Calculated properties

compound & space group & method & bulk modulus [GPa] \\
\hline
CoPdSe2 & P4_2/mmc, tetragonal & GGA-PBEsol & 79 \\
LiCa2CuSeS2 & R3m, rhombohedral & r2SCAN meta-GGA & 61 \\
Li3MoO4(OH) & P-1, triclinic & r2SCAN meta-GGA & 63 \\
YScS3 & Pnma, orthorhombic & r2SCAN meta-GGA & 81 \\
TiFeRu2 & Fm-3m, cubic & r2SCAN meta-GGA & 225 \\
VSi2N4 & P6_3/mmc, hexagonal & r2SCAN meta-GGA & 103 \\
Gd2Cr2O7 & I4_1/a, tetragonal & r²SCAN+U & 205 \\
Mn3PdF8 & Cmmm & r²SCAN+U & 98 \\
TlBiO4 & P2/c, monoclinic & r2SCAN meta-GGA & 115 \\
SrNi2H6 & P6/mmm, hexagonal & r2SCAN meta-GGA & 69 \\
CuMnInO3 & R3m, rhombohedral & r²SCAN+U & 130 \\
CeNiAl4 & Cmcm, orthorhombic & r2SCAN meta-GGA & 88 \\